Simulation summary

With GGA-PBEsol, we obtain for Co2Pd2Cu3 in Imm2, #44 a net moment of 0.58 μB/atom.
Calculations on MgCd7Te8 in I-42m, #121 with HSE06 hybrid DFT yield a calculated band gap of 1.72 eV.
Calculations on MoPdTe4 in Cm with r2SCAN+rVV10 yield a density of states within about 0.2 eV of the Fermi level of 0.484 states/eV per atom.
Calculations on UPdAl in P-62m, #189 with GGA-PBEsol yield a density of 11.01 g/cm³, a mean distance to the nearest neighbour of 2.739 Å, a lattice constant a of 6.768 Å, a lattice constant c of 4.235 Å and a mean distance from the Al site to its 12 nearest neighbours of 2.959 Å.
With WC, we obtain for B2PAs in Cm, #8 a calculated band gap of 0.96 eV.
Calculations on V8CrMn in C2/m, #12 with MACE-MPA-0 (machine-learned potential) (remark: without LO-TO splitting) yield a top optical phonon of 297 cm-1.
Calculations on Hf2CN4 in P-3m1, #164 (+1% isotropic strain within the (0001) plane) with GLLB-SC yield a mean electron mass of 0.91 m_e.
Calculations on Co3AuN in P-4m2 with GGA-PBEsol (remark: not the ground state; doubtful: the average over energy may be far from the value at the Fermi level itself, and can even change the other way) yield a density of states within about 0.4 eV of the Fermi level of 1.557 states/eV per atom.
Calculations on Ga2ScAlO6 in C2/m, #12 with WC yield an energy of formation of -2.55 eV/atom.
With evGW@r2SCAN, we obtain for 4H-SiC (under +1.5% shear between [1-100] and [11-20]) a calculated band gap of 3.32 eV. Measurements on unstrained SiC (4H, P63mc) find a band gap of 3.26 eV (below 5 K).
With GGA-PBEsol, we obtain for CsAuF4 in P4/mmm, #123 an energy of formation of -1.66 eV/atom.
Calculations on BaO4 in P2/m, #10 with r2SCAN+D3(BJ) yield an energy of formation of -1.10 eV/atom.